Calculated properties

AuCuFe₂Bi₂ intermetallic, (001)-oriented slab, about 8 Å thick
functional: GGA-PBEsol
vacuum work function: 3.90 eV